DFT results

When electrons as charge carriers in hexagonal HoAgPb (space group P63mc, #186) is calculated with r2SCAN + SOC (remark: The undoped crystal's own electrons and holes change the coefficient by 10 μV/K or more up to 10²¹ per cm³ at 300 K, up to 10²¹ at 600 K and up to 10²¹ at 900 K, and the second set's often at heavier doping and lower temperature too. Those values hang on the overlap, and on giving electrons and holes the same relaxation time. r2SCAN can close a real gap), the highest power factor over relaxation time (300 K) is 2.0 ×10¹⁰ W/(m K² s), the highest power factor over relaxation time (600 K) is 7.9 ×10¹⁰ W/(m K² s) and the highest power factor over relaxation time (900 K) is 15 ×10¹⁰ W/(m K² s).
We ran r2SCAN + SOC on electrons as charge carriers in rhombohedral ScSb3Te6 (space group R-3m, #166) (remark: The undoped crystal's own electrons and holes change the coefficient by 10 μV/K or more up to 10¹⁸ per cm³ at 600 K and up to 10¹⁹ at 900 K, and the second set's often at heavier doping and lower temperature too. Those values hang on the gap, and on giving electrons and holes the same relaxation time. r2SCAN usually makes a gap too narrow. HSE06 gives these bands a gap of 0.87 eV) and found that its highest power factor over relaxation time (300 K) is 9.7 ×10¹⁰ W/(m K² s), its highest power factor over relaxation time (600 K) is 22 ×10¹⁰ W/(m K² s) and its highest power factor over relaxation time (900 K) is 33 ×10¹⁰ W/(m K² s).